Zn₃Hg₂S₄Te (space group Imm2), +0.8% equibiaxial strain in (001)
functional: PET-MAD-S 1.6 (machine-learned potential)
atomic volume: 23.8 Å3/atom

MnGeN₂ (space group R-3m)
functional: GGA-PBEsol
remark: not the ground state
atomic volume: 10.4 Å3/atom

RbRaF₆ (space group P-3)
functional: r2SCAN+SOC
atomic volume: 16.9 Å3/atom

La4Bi3Te (space group P2/c), +0.5% biaxial strain in the (100) plane
functional: MACE-MPA-0 (machine-learned potential)
atomic volume: 36.7 Å3/atom